Simulation summary

the reaction cyclo[CH2CH2CH2CH2CH2]* → cyclo[CH2CH2CH2CH2CH]* + H* on Mo(111) was studied in harmonic transition-state theory on RPBE//rev-vdW-DF2 (remark: the reactant is unbound in this method, so this means little), where its log10 of the forward rate constant in s⁻¹ (200 °C) equals 6.3, its log10 of the forward rate constant in s⁻¹ (300 °C) equals 7.2 and its log10 of the forward rate constant in s⁻¹ (400 °C) equals 7.8. Within harmonic transition-state theory on rev-vdW-DF2, AlCl_ads + H_ads → Al_ads + HCl_ads on aluminum-terminated RuAl(100) (remark: this method missed its lab check on barriers; the path may rise further; only an estimate, as no saddle converged) is found to have a log10 of the forward rate constant in s⁻¹ (200 °C, per site at unit coverages) of -4.6, a log10 of the forward rate constant in s⁻¹ (300 °C, per site at unit coverages) of -1.3 and a log10 of the forward rate constant in s⁻¹ (400 °C, per site at unit coverages) of 1.0. Within harmonic transition-state theory on r²SCAN+rVV10//rev-vdW-DF2, the reaction CH4* → CH3* + H* on Ni/Si-terminated NiSi(111) (remark: the same calculation in rev-vdW-DF2 missed its lab check on barriers) is found to have a log10 of the forward rate constant in s⁻¹ (200 °C) of 0.2, a log10 of the forward rate constant in s⁻¹ (300 °C) of 1.9, a log10 of the forward rate constant in s⁻¹ (400 °C) of 3.2, a log10 of the backward rate constant in s⁻¹ (300 °C, per site at unit coverages) of -6.2 and a log10 of the reaction probability per collision from the gas (300 °C) of -9.3. CH2CHCO* dissociation to CHCHCO* + H* at the (111) surface of rhodium was studied in harmonic transition-state theory on optB88-vdW//rev-vdW-DF2 (remark: the same calculation in rev-vdW-DF2 missed its lab check on barriers), where its log10 of the forward rate constant in s⁻¹ (200 °C) equals 7.5, its log10 of the forward rate constant in s⁻¹ (300 °C) equals 8.5, its log10 of the forward rate constant in s⁻¹ (400 °C) equals 9.2 and its log10 of the backward rate constant in s⁻¹ (300 °C, per site at unit coverages) equals 8.1. the loss of one F atom from adsorbed SiFI to the Co/Si-terminated CoSi(100) surface, leaving SiI* and F* was studied in harmonic transition-state theory on rev-vdW-DF2 (remark: this method missed its lab check on barriers), where its log10 of the forward rate constant in s⁻¹ (200 °C) equals 5.1, its log10 of the forward rate constant in s⁻¹ (300 °C) equals 6.4, its log10 of the forward rate constant in s⁻¹ (400 °C) equals 7.4 and its log10 of the backward rate constant in s⁻¹ (300 °C, per site at unit coverages) equals 7.6. Within harmonic transition-state theory on RPBE//rev-vdW-DF2, the surface reaction Mo(NH3)(CO)2(ads) → Mo(NH3)(CO)(ads) + CO(ads) on Mo/N-terminated β-Mo2N(001) (remark: the surface itself rearranges; no saddle, as the path falls straight to the products) is found to have a log10 of the forward rate constant in s⁻¹ (200 °C) of 3.6, a log10 of the forward rate constant in s⁻¹ (300 °C) of 5.4 and a log10 of the forward rate constant in s⁻¹ (400 °C) of 6.6. the reaction CH3C* → CH3* + C* on Si-terminated hexagonal MoSi2(10-11) was studied in harmonic transition-state theory on optB88-vdW//rev-vdW-DF2 (remark: the same calculation in rev-vdW-DF2 missed its lab check on barriers), where its log10 of the forward rate constant in s⁻¹ (200 °C) equals -7.9, its log10 of the forward rate constant in s⁻¹ (300 °C) equals -4.3, its log10 of the forward rate constant in s⁻¹ (400 °C) equals -1.7 and its log10 of the backward rate constant in s⁻¹ (300 °C, per site at unit coverages) equals -5.7. the reaction Co(tmeda)Cl2* + Al* → Co(tmeda)Cl* + AlCl* on Al/Co-terminated CoAl(110) (tmeda: tetramethylethylenediamine) was studied in harmonic transition-state theory on rev-vdW-DF2 (remark: this method missed its lab check on barriers; the path may rise further; only an estimate, as no saddle converged; further bonds break past the saddle), where its log10 of the forward rate constant in s⁻¹ (200 °C, per site at unit coverages) equals 4.2, its log10 of the forward rate constant in s⁻¹ (300 °C, per site at unit coverages) equals 5.5, its log10 of the forward rate constant in s⁻¹ (400 °C, per site at unit coverages) equals 6.5 and its log10 of the backward rate constant in s⁻¹ (300 °C, per site at unit coverages) equals -7.5. Within harmonic transition-state theory on RPBE//rev-vdW-DF2, N–O bond scission of NO* to N* + O* over the Si termination of NiSi2(111) (remark: the surface itself rearranges) is found to have a log10 of the forward rate constant in s⁻¹ (200 °C) of 9.8, a log10 of the forward rate constant in s⁻¹ (300 °C) of 10.5 and a log10 of the forward rate constant in s⁻¹ (400 °C) of 11.0. the reaction Ta(Cp)* → Ta* + (Cp)* on Si-terminated TaSi2(10-12) was studied in harmonic transition-state theory on RPBE//rev-vdW-DF2 (remark: the saddle has no imaginary mode on a rigid slab; DFT didn't follow the whole path), where its log10 of the forward rate constant in s⁻¹ (200 °C) equals -15.2, its log10 of the forward rate constant in s⁻¹ (300 °C) equals -10.2 and its log10 of the forward rate constant in s⁻¹ (400 °C) equals -6.7. the reaction C5H6* → C5H5* + H* on the Ru(10-15) surface was studied in harmonic transition-state theory on optB88-vdW//rev-vdW-DF2 (remark: the same calculation in rev-vdW-DF2 missed its lab check on barriers), where its log10 of the forward rate constant in s⁻¹ (200 °C) equals 7.9, its log10 of the forward rate constant in s⁻¹ (300 °C) equals 8.8, its log10 of the forward rate constant in s⁻¹ (400 °C) equals 9.4, its log10 of the backward rate constant in s⁻¹ (300 °C, per site at unit coverages) equals 3.9 and its log10 of the reaction probability per collision from the gas (300 °C) equals 0.0. the reaction Cu(dmap)* + H* → Cu* + Hdmap* on Cu(111) (Hdmap: 1-dimethylamino-2-propanol, dmap: 1-dimethylamino-2-propoxide) was studied in harmonic transition-state theory on optB88-vdW//rev-vdW-DF2 (remark: the same calculation in rev-vdW-DF2 missed its lab check on barriers; the saddle is only one stage's, and another may be higher; DFT didn't follow the whole path), where its log10 of the forward rate constant in s⁻¹ (200 °C, per site at unit coverages) equals 5.0, its log10 of the forward rate constant in s⁻¹ (300 °C, per site at unit coverages) equals 6.5, its log10 of the forward rate constant in s⁻¹ (400 °C, per site at unit coverages) equals 7.6 and its log10 of the backward rate constant in s⁻¹ (300 °C, per site at unit coverages) equals 10.9.